Computed values

- NbMoB<sub>4</sub> (P6/mmm), periodic 1/1 multilayer: PET-OMAD-S (machine-learned potential) heat of formation -0.55 eV per atom
- Fe<sub>3</sub>CuBi<sub>2</sub>Sb<sub>2</sub>Te<sub>4</sub> (Pm), periodic 1/1 multilayer: DFT-HSE06 (remark: not the ground state; doubtful: it includes the strain energy of another functional's geometry) heat of formation 0.02 eV per atom
- TaNbCo<sub>8</sub>Cu<sub>2</sub> (P-4m2), periodic 1/1 multilayer: MACE-MPA-0 (machine-learned potential) heat of formation -0.06 eV per atom
- HfZrAl<sub>3</sub> (Cc), periodic 2/2 multilayer: AM05 (remark: doubtful: it includes the strain energy of another functional's geometry) heat of formation -0.48 eV per atom
- AlB2-type CrB2 (P6/mmm): DFT (LDA) heat of formation -0.38 eV per atom [observed: formation enthalpy = -130 kJ/mol (298 K)]
- LaAuCuGaSn (P4/nmm), 1 + 1 superlattice: PET-OMat-S (machine-learned potential) heat of formation -0.57 eV per atom
- ZrTiMo<sub>2</sub>Mg<sub>2</sub>C<sub>2</sub> (P3m1), periodic 1/1 multilayer: DFT-HSE06 (remark: doubtful: it includes the strain energy of another functional's geometry) heat of formation -0.28 eV per atom
- Mo3W3Si2 (R32), 1 + 1 superlattice: r2SCAN+D3(BJ)-ATM+SOC heat of formation -0.20 eV per atom
- TiNbCo<sub>2</sub>Cu<sub>2</sub> (P-3m1): MACE-MPA-0 (machine-learned potential) heat of formation -0.02 eV per atom
- CdHgS<sub>2</sub> (R3m): PET-OMat-S (machine-learned potential) heat of formation -0.38 eV per atom
- Cs<sub>2</sub>LaReN<sub>4</sub> (I-4): LAK (remark: doubtful: it includes the strain energy of another functional's geometry) heat of formation -0.83 eV per atom
- MgCdY<sub>6</sub>Al<sub>4</sub> (P4/mmm), periodic 2/2 multilayer: OFR2 (remark: doubtful: it includes the strain energy of another functional's geometry) heat of formation -0.39 eV per atom